According to r²SCAN+U, SnVO4 in Cmmm has a calculated Kane energy of the transition across the least direct gap of 0.07 eV, a calculated height of the onset of absorption above the band gap of 0.14 eV, a birefringence at 589 nm of 0.397 and a refractive index at 589 nm of 2.66.